AlMnSn (P4/nmm, No. 129); PBEsol+DMFT; largest local d moment surviving at long times in the paramagnet 2.102 μB; maximum equal-time d-shell moment 2.685 μB
MnAg2Ga (P4/mmm); mTASK; net magnetization 0.0 μB/atom
SnTiO3 (Amm2); MS2; me* 0.91 m_0
AgGdLa2 (I4/mmm, No. 139); DFT (r2SCAN); density of states N(E) averaged over approximately EF ± 0.2 eV 1.166 states/eV per atom; spin polarization near the Fermi level -8.31 %; largest atomic spin magnetic moment 7.343 μB
Ir2LaZn2 (I4/mmm, No. 139); hybrid DFT (HSE06); formation enthalpy -0.5 eV atom⁻¹
Ag2Li2S4Ti (I-42m, No. 121), -1% [001] uniaxial strain; PBE0; calculated minimum vertical band gap 3.910 eV; median of the optical transition energies 6.705 eV
CdI2-type silicon(IV) sulfide (P-3m1, No. 164); mBEEF (remark: doubtful: it includes the strain energy of another functional's geometry); formation enthalpy -0.6 eV atom⁻¹ [measured: SiS2 (Ibam): formation enthalpy -250.6 kJ/mol (298 K)]
AgIn5 (I4/mcm, No. 140), pressurized to 1 GPa; hybrid DFT (HSE06); calculated bandgap 0.0 eV
C3H5ClN2S (P21/c, No. 14); DFT-LDA (remark: doubtful: it includes the strain energy of another functional's geometry); formation enthalpy -0.3 eV atom⁻¹
VFeAs2 (Pmc21), spins parallel; TM; density of states N(E) averaged over approximately EF ± 0.4 eV 0.743 states/eV per atom; spin polarization near the Fermi level -9.77 %; largest atomic spin magnetic moment 1.262 μB
MgSe2Zr (P63/mmc, No. 194); SOGGA11; elastic tensor component C33 159.5 GPa; elastic tensor component C44 59.75 GPa; Poisson's ratio (Hill) 0.261; aggregate compressional wave velocity VP 5.225 km/s; transverse elastic wave velocity in the polycrystal 2.974 km/s; ΘD (elastic) 361.1 K
Al4BaCaSe4Te4 (C222, No. 21); evGW0@r2SCAN; calculated bandgap 3.5 eV